DFT results

Within DFT-r2SCAN, MgWO4·H2O in Pnma is found to have a depth of the self-trapped electron's level of 2.60 eV, an electron self-trapping energy of 1.10 eV and a depth of the level of an electron self-trapped on W of 2.60 eV.